Calculated properties

Formula & System & Theory & Remark & Outward kinetic energy left to the Ge once it has escaped (estimated after a recoil of 8.597 eV) [eV] & Outward kinetic energy left to the Ge once it has escaped (estimated after a recoil of 9.07 eV) [eV] \\
\hline
Si0.5Ge0.5(100) with Si–Ge dimers carrying OH on the Si and H on the Ge, the Si end alternating from side to side along the row & recoil ejection of GeH from the surface, COM kick to GeH along the outward normal, 3 Ge-Si bonds to slab, group's Ge at depth 2.14 Å from topmost atom, A_cell = 1.22 nm², T = 0 K & r2SCAN molecular dynamics & not checked against measurements & 0.29 & 0.68 \\